When NbO (Pm-3m) is measured, the superconducting temperature is 1.2 K (NaCl-related, ordered vacancies). NbO (Pm-3m, #221) was studied in anisotropic Eliashberg theory in PBEsol, where its T_c obtained by solving the anisotropic Eliashberg equations equals 1.9 K.
PaRh6As4 (P-6m2, #187) was studied in anisotropic Eliashberg theory in PBEsol, where its T_c obtained by solving the anisotropic Eliashberg equations equals 1.9 K.
Within anisotropic Eliashberg theory in PBEsol, BaCdSi (P-6m2, #187) is found to have a T_c obtained by solving the anisotropic Eliashberg equations of 0.5 K.
RbZn2Sb2 (I4/mmm, #139) was studied in anisotropic Eliashberg theory in PBEsol, where its T_c obtained by solving the anisotropic Eliashberg equations equals 0.0 K.
AgO (P4_2/mmc, #131) was studied in anisotropic Eliashberg theory in PBEsol, where its T_c obtained by solving the anisotropic Eliashberg equations equals 6.6 K.
SrRh3Ga2 (P6/mmm, #191) was studied in anisotropic Eliashberg theory in PBEsol, where its T_c obtained by solving the anisotropic Eliashberg equations equals 4.8 K.
HfTiAl (P6_3/mmc, #194) was studied in anisotropic Eliashberg theory in PBEsol, where its T_c obtained by solving the anisotropic Eliashberg equations equals 0.8 K.